First-principles data

crystal & symmetry & theory & remark & first plasmon energy E$_p$ (best-conducting or mean polarisation) [eV] \\
\hline
Ta2NbAu2 & I4/mmm & r²SCAN, for the best-conducting or the mean polarisation & above a zero of ε1 at 0.85 eV that is too damped to count & 15.88 \\